Calculated properties

According to HSE06, a near-interface As dangling bond back-bonded to one Al, one Ga and one In in Al2O3/As-terminated In0.5Ga0.5As(001) (top interface Al2O3/In0.5Ga0.5As(001) with As termination, no. 1, 1.1 Å on the In0.5Ga0.5As side) (remark: one site in one model; one charge is only metastable; this method failed its lab check on Si and SiC) has a trap energy ET − EV for the +1/0 transition, with respect to the In0.5Ga0.5As valence band of 0.56 eV, an E_CBM(In0.5Ga0.5As) − ε(+1/0) of -0.04 eV, an E(+1/0) − EV, with EV of amorphous Al2O3 of 4.63 eV, an E_CBM(a-Al2O3) − ε(+1/0) of 0.81 eV, a trap energy ET − EV for the 0/-1 transition, with respect to the In0.5Ga0.5As valence band of 0.62 eV and an E_CBM(In0.5Ga0.5As) − ε(0/-1) of -0.10 eV.